Calculated properties

Calculations on inward diffusion of O at the Al-terminated γ-TiAl(110) surface (indices of the four-atom cell, the most weakly bound atom of an adsorbed layer of 4.4 O atoms/nm² (3 per cell), with the others left on the surface, from its most stable site up to 2.15 Å deep to that 2.15 to 5 Å deep) with rev-vdW-DF2 (remark: not checked against measurements; the shallow and deep sites lie at nearly one depth; not the effective barrier, as the route passes a lower minimum that would trap the atom) yield a saddle-point energy relative to the initial site, ZPE not included of 1.03 eV. Calculations on S migration (inward) at TaSi2(10-12) (Si termination) (S areal density 1.0 nm⁻², from the energetically preferred site in the top 2.15 Å to that 2.15–4.3 Å below the surface) with RPBE on rescaled rev-vdW-DF2 geometries (remark: not checked against measurements; a host atom moved far off its site; metastable, as a structure with a displaced host atom lies over 1 eV lower; the saddle leads to a state with a displaced host atom; not the effective barrier, as the route passes a lower minimum that would trap the atom) yield a saddle-point energy relative to the initial site, ZPE not included of 1.08 eV.